Computed values

When a (110)-oriented surface of Pd2Mg2H (Cmce, #64) is calculated with DFT (PBEsol), the E_vac − E_F is 3.7 eV.